Calculated properties

compound	symmetry	system	method	remark	result
an isolated pair of neutral Ti and Mo atoms	-	lowest electronic state found, relative to the separate atoms	scalar-relativistic MP2	not checked against measurements; far from CCSD(T), as second order isn't enough	interaction energy ΔE$_{int}$ at 1.2 Å 30.92 eV; interaction energy ΔE$_{int}$ at 1.3 Å 14.75 eV; interaction energy ΔE$_{int}$ at 1.4 Å 4.740 eV; interaction energy ΔE$_{int}$ at 1.5 Å -1.198 eV; interaction energy ΔE$_{int}$ at 1.6 Å -4.420 eV; interaction energy ΔE$_{int}$ at 1.8 Å -4.813 eV
OSG (SiCOH) with one methyl group per three Si atoms (modeled as Si$_{30}$C$_{10}$O$_{55}$H$_{30}$)	-	reaction Si-CH3 + HF → Si-F + CH4 of one molecule with one Si-CH3 bond, attack at the Si of one SiO3C1 unit, 1.84 Å bond taken as typical, leaving C attached to 3 H and 1 Si at 111°, 111° and 111° to this bond	rev-vdW-DF2 on r²SCAN+rVV10 geometries	the same calculation in r2SCAN+rVV10 missed its lab check on reaction energies; the glass is a bond-switching model	final-state energy relative to the free reactant molecule and pristine glass (by-product in the gas phase, negative if exoergic) -1.34 eV
H$_3$O⁺-assisted Ge–O bond scission of Ge(OH)$_3$-OH by aqueous HF	-	microsolvated by 3 additional H2O, c(preassociated etchant) = 1 mol/L, associative path	PBE0-D3(BJ)/SMD//B3LYP-D4	this method missed its lab check	ΔG$_{PC}$ relative to isolated reactants (T = 25 °C) 11.1 kJ mol⁻¹
clean Si(001)-2×1	-	reaction SiH4(g) → SiH3* + H* (dissociative adsorption; SiH3 goes to the Si atom and H to the Ga atom) at the two atoms of one dimer (bare Si and bare Ga), 2.36 nm² cell	transition-state theory on RPBE//r²SCAN+rVV10	r2SCAN+rVV10 missed its lab check on barriers; a lower path may exist	lg(r/s⁻¹) per free surface site, gas → TS, 1 Torr, 400 °C -2.5; lg(r/s⁻¹) per free surface site, gas → TS, 1 Torr, 600 °C -1.1; lg(r/s⁻¹) per free surface site, gas → TS, 1 Torr, 800 °C -0.2; lg(r/s⁻¹) per free surface site, gas → TS, 1 Torr, 1000 °C 0.4
CH$_3$NCH/RuAl(100) (Al-terminated)	-	-	rev-vdW-DF2	-	smallest bond length between C of the adsorbate and Al of the surface 2.05 Å; smallest bond length between N of the adsorbate and Al of the surface 2.02 Å; r$_{max}$(C–H), adsorbate-internal bonds 1.11 Å; r$_{max}$(C–N), adsorbate-internal bonds 1.46 Å
LaCl$_3$(10$\bar{1}$0) facet	-	reaction La* + 3 Cl* + THF(g) → La vacancy + LaCl3(THF)(g) at a top La atom (originally bonded to 8 Cl), 1.96 nm² surface cell	r²SCAN+rVV10	not checked against measurements	total reaction energy per atom removed 3.58 eV
Ru(0001), with a quarter layer of O in hcp hollows (2×2)	-	surface O atom (bonded to Ru, and to C of the adsorbate; 1.0 Å above the adsorbate-free surface's top heavy atom) beside intact adsorbed 1,3-dimethylimidazol-2-ylidene, coverage 0.99 per nm²	r²SCAN ΔSCF on r²SCAN+rVV10 geometries	its lab check passed, but had no case like this; a bond of the surface opens	O 1s core-level binding energy relative to E$_F$ (calibrated against one experimental peak) 531.52 eV
amorphous In-Ga oxide (In:Ga = 1:5)	-	Ga atom (bonded to 4 O; 3.11 Å from the defect) at interstitial H (charge -1; as H on metal; nearest metals Ga at 1.7 Å, In at 2.0 Å, Ga at 3.1 Å, Ga at 3.2 Å and Ga at 3.2 Å)	DFT-r2SCAN	not checked against measurements; a learned potential made the glass; usually not the lowest form at this charge; includes a lasting rearrangement of the glass; without the cell's charged background, about 0.2 eV higher per unit of positive charge; with the core hole its sign may differ	Ga 1s binding energy shift in the initial-state approximation, relative to the Ga mean in the pristine film -0.12 eV; Ga 1s BE shift (initial state only, same atom, defective minus pristine) 0.00 eV
interstitial H near the interface of Al2O3 on 4H-SiC(0001)	-	3.7 Å into the amorphous Al2O3 from interface 1, the Si face, (0001), of 4H-SiC against Al2O3, bonded to 1 O at charge +1, bonded to 2 Al at charge -1	DFT-HSE06	one site in one model; its depth differs with its charge; this method missed its lab check	U_eff (q = 0) -3.61 eV
monoclinic HfO2	P21/c	F on O's site next to N on O's site, charge +1, spin 1/2, on the O site with 3 Hf at a mean 2.08 Å and the O site with 3 Hf at a mean 2.08 Å, about C1 symmetry, nucleus: Hf with 6 O at 2.04 to 2.23 Å and 1 N at 2.12 Å, 2.12 Å from the atom with the most spin	DD-PBE0 on HSE06 geometries	this charge is never the stable one; the isotropic part lacks core polarization	Hf-177 isotropic HFCC -24.0 MHz; axial hyperfine constant b of hafnium-177 with A∥ = a + 2b -0.82 MHz
hexagonal lanthanum(III) oxide	No. 164	Cr atom occupying a La lattice site, minimum-energy configuration at every charge state	DFT-HSE06	not checked against measurements	E(-/0) - E$_{VBM}$ 3.01 eV; pressure coefficient of the (0/-1) transition level relative to the valence band maximum 7 meV/GPa; rate of change with pressure of E$_C$ − E$_T$ for the (0/-1) level -2 meV/GPa
*COH → *CO + *H on Al$_3$Ti(110) (Al-terminated)	-	-	harmonic transition-state theory on RPBE//rev-vdW-DF2	-	log10 of the forward rate constant in s⁻¹ at 200 °C 5.6; log10 of the forward rate constant in s⁻¹ at 300 °C 6.9; log10 of the forward rate constant in s⁻¹ at 400 °C 7.8; log₁₀(k_−1/s⁻¹), reverse step, per site with θ = 1 for each reacting adsorbate, T = 300 °C -1.5
gas-phase ion-pair formation e⁻ + GaMe(NMe3) → Ga(NMe3)⁺ + CH3⁻ + e⁻	-	-	B2GP-PLYP-D3(BJ)//ωB97X-D3(BJ)	not checked against measurements	minimum energy thermochemically required for the reaction at 0 K 7.28 eV
wurtzite Al$_{0.67}$Sc$_{0.33}$N with 8.33% In on the cation sublattice	-	stress-free, one Al$_{28}$Sc$_{16}$In$_4$N$_{48}$ SQS, most favourable unconstrained ferroelectric reversal path identified in a cell of 48 f.u.	HSE06 on r²SCAN+rVV10 geometries	not checked against measurements	ΔE$_{sw}$ (switching barrier) 64.4 meV per formula unit
vacancy-compensated Ga-doped Pca2₁ Hf$_{0.5}$Zr$_{0.5}$O$_2$, Ga on 6.25% of cation sites and vacancies on 1.56% of O sites	-	in-plane cell vectors of the polar phase's (111) plane scaled by -1% biaxial strain, own orientation of lowest energy, one special quasi-random Hf$_{15}$Zr$_{15}$Ga$_2$O$_{63}$ cell	DFT-PBEsol	not checked against measurements	energy relative to the polar orthorhombic Pca2_1 film 0.0 meV per formula unit
amorphous InZnO_x (In/Zn = 1/3)	-	O atom (bonded to 2 In and 2 Zn; 3.68 Å from the defect) at interstitial H (charge -1; as a hydroxyl; nearest metals In at 2.3 Å, Zn at 2.4 Å, Zn at 2.6 Å, In at 2.7 Å and Zn at 2.7 Å)	DFT-r2SCAN	such values missed their lab check; a learned potential made the glass; it may ionize in a larger cell; metals trap two of the electrons, and in HSE06 such forms are almost never as stable as charge +1; the sign means little, as η is near 1	¹⁷O NMR quadrupolar coupling parameter C_Q -1.54 MHz; asymmetry parameter η of the electric field gradient tensor 1
LaRh$_3$	No. 166	r²SCAN geometry	r²SCAN + SOC + Boltzmann transport with a constant relaxation time	the same calculation in r2SCAN missed its lab check on Hall coefficients for a constant mean free path	ordinary Hall coefficient for B ∥ a and ω$_{cτ}$ ≪ 1 at 295 K (R$_H$ < 0 for electrons) 1.56 ×10⁻¹⁰ m³/C; low-field ordinary Hall coeff. (295 K, B ∥ c, n-type negative) 2.35 ×10⁻¹⁰ m³/C; direction-averaged initial slope dρ_H/dB of the ordinary Hall resistivity at 295 K (negative if electron-like) 1.82 ×10⁻¹⁰ m³/C
CH$_2$CHCH(ads) → CHCHCH(ads) + H(ads) on Si-terminated IrSi(011) (axes b < a < c)	-	-	r²SCAN+rVV10//rev-vdW-DF2	not checked against measurements	reaction energy with each species adsorbed separately 0.02 eV
non-crystalline SiO$_2$ with 4.1 surface OH groups per square nanometer	-	reaction O-H* + HfCl4 → O-HfCl3* + HCl at a full inhibitor layer of bis(dimethylamino)dimethylsilane (bound by SiMe2(NMe2)2 + H* → SiC4H12N* + C2H7N; 2.1 per nm²), less one molecule per cell,, 1.45 nm² surface unit cell, gas-phase pressure of 10 Pa	transition-state theory on rev-vdW-DF2//r²SCAN+rVV10	not checked against measurements; an unconfirmed saddle; one patch of a glass that a learned potential made; the reference layer relaxed to a lower form; the slab has a lower form; with estimated vibrations	Arrhenius activation energy referenced to the adsorbed state at 250 °C 0.61 eV; log10 of the rate constant from the adsorbed state in s⁻¹ at 250 °C 7.2; decadic logarithm of the reaction probability per incident molecule at 250 °C -2.8
isolated Br⁰–Te⁰ atom pair	-	lowest-energy state found, with respect to the isolated atoms	scalar-relativistic LDA	not checked against measurements	interaction energy ΔE$_{int}$ at 0.3 Å 10688.9 eV; interaction energy ΔE$_{int}$ at 0.35 Å 7282.6 eV; interaction energy ΔE$_{int}$ at 0.4 Å 5093.0 eV; interaction energy ΔE$_{int}$ at 0.45 Å 3590.4 eV; interaction energy ΔE$_{int}$ at 0.5 Å 2615.3 eV; interaction energy ΔE$_{int}$ at 0.6 Å 1496.1 eV
gaseous Rh(NH2)3	-	name: triamidorhodium	PBE0-D3(BJ)//ωB97X-D3(BJ)	not checked against measurements	vertical ionization potential 7.73 eV; adiabatic IP 7.75 eV; AEA 0.53 eV; vertical photodetachment energy of the anion 1.51 eV
exchange equilibrium [HfF$_2$(OH)$_4$]^2- + HF <=> [HfF$_3$(OH)$_3$]^2- + H$_2$O in aqueous medium	-	-	LC-ωPBE-D3(BJ)/SMD//B3LYP-D4 with no outer waters	not checked against measurements, and ωB97M-V/SMD's mean absolute error on binding constants is 8.1 log units	base-10 logarithm of the equilibrium constant at 25 °C 12.7
amorphous Si$_3$N$_4$ with 4.3×10¹⁴ cm⁻² NH$_2$ and 4.3×10¹⁴ cm⁻² NH	-	reaction N-H* + HfCl4 → N-HfCl3* + HCl at a full inhibitor layer of 1,2,4-triazole (bound by triazole + NH2* → C2H2N3* + NH3; 3.4 per nm²), less one molecule per cell,, 1.16 nm² surface unit cell, gas-phase pressure of 10 Pa	transition-state theory on ωB97M-V//r²SCAN+rVV10	not checked against measurements; an unconfirmed saddle; its edge-sharing tetrahedra may be unusually reactive; one patch of a glass that a learned potential made; the slab has a lower form; with estimated vibrations	log10 of the rate constant from the adsorbed state in s⁻¹ at 250 °C -9.8
vacancy-compensated Sr-doped Pca2₁ ZrO$_2$, Sr on 3.12% of cation sites and vacancies on 1.56% of O sites	-	coherently strained (001) film, -3% biaxial, disorder represented by one Zr$_{31}$SrO$_{63}$ quasirandom cell, single ferroelectric domain, 1-axis long, 3-axis parallel to the fluorite-referenced polarization	r²SCAN+rVV10	not checked against measurements; functionals disagree widely	out-of-plane d$_{33}$,f of a substrate-clamped film -1.92 pm/V
α-AlF3(01-12) with one added AlF3 unit	-	reaction Al* + 3 F* + 3 CH4(g) → Al(CH3)3(g) + 3 HF(g) at the added Al atom (originally bonded to 5 F), 1.92 nm² cell	ωB97M-V//r²SCAN+rVV10	r2SCAN+rVV10 missed its lab check on which materials etch	total reaction energy per atom removed 9.10 eV
a 2-atom Sn cluster on Ti(0001)	-	unreacted with the surface	RPBE	the same calculation in r2SCAN+rVV10 missed its lab check; the slab's magnetism may be an artefact	energy of the heaped or upright form less the flat-lying form 2.33 eV
amorphous InGaZnO4 of low density (5.24 g/cm³)	-	Zn atom (bonded to 4 O; 2.36 Å from the defect) at interstitial H (charge +1; as a hydroxyl; nearest metals Ga at 2.4 Å, Zn at 2.4 Å, In at 3.1 Å, Ga at 3.3 Å and Ga at 3.3 Å)	LAK on r²SCAN geometries	such values missed their lab check; a learned potential made the glass	zinc-67 quadrupolar coupling C_Q 34.3 MHz
RuCp2 adsorbed on hydroxylated β-Ga2O3(010), with 5.8 terminal OH and 5.8 bridging OH per nm²	-	coverage 0.73 per nm², intact	r²SCAN+rVV10	not checked against measurements	adsorption energy (negative if bound) -0.92 eV
interstitial B at the (112)[1-10] symmetric tilt grain boundary in C11b MoSi2	-	1.22 solute atoms/nm²	DFT-r2SCAN	not checked against measurements	ΔE$_{seg}$, most stable site, referenced to the like site in bulk MoSi$_2$ (negative for binding) -1.72 eV
monoclinic Hf$_{0.5}$Zr$_{0.5}$O$_2$, space group P21/c, with La on 12.5% and Ta on 12.5% of cation sites	-	no applied stress, one SQS realization with cell contents Hf$_{12}$Zr$_{12}$La$_4$Ta$_4$O$_{64}$	DFT-PBEsol	not checked against measurements	shortest pseudocubic lattice parameter 5.163 Å; intermediate-length cell edge in the pseudocubic setting 5.263 Å; max(a$_{pc}$, b$_{pc}$, c$_{pc}$) 5.311 Å
bare Cu(111)	-	reaction Mo(CO)6 → Mo(CO)5* + CO*, 0.88 nm² cell	r²SCAN+rVV10	not checked against measurements	energy change of reaction from isolated reactants to adsorbed products -1.76 eV
ferroelectric Pca2_1 Hf$_{0.5}$Zr$_{0.5}$O$_2$(001) film sandwiched between Mo(110) electrodes under short-circuit conditions	-	8 cation planes thick, ordered alloy, bcc Mo strained to fit the film, abrupt single-domain model, polarization counted from cubic fluorite, polarized from bottom to top, with one O vacancy between cation planes 6 and 7 from the bottom, on a site that is threefold in the bulk, one per 79 Å², neutral cell	RPBE on r²SCAN+rVV10 geometries	not checked against measurements	energy of vacancy formation (uncorrected, O$_2$ reservoir at 0 K) 5.88 eV